DFT results

We ran r2SCAN+rVV10 on Cl/Si0.5Ge0.5(100)-(2×1) (one Cl per dimer atom) + 13.1 O(ads) per nm² (A = 1.23 nm² per surface cell) (remark: a rebuilt layer, which a real surface needn't reach; from a provisional projection; one random arrangement of the alloy) and found that its mean ICOHP of the intact back bonds to Ge before the modification (surface Ge bonded to 2 O of the added atoms) is -5.09 eV and its mean ICOHP of the intact back bonds to Ge after the modification (surface Ge bonded to 2 O of the added atoms) is -5.21 eV.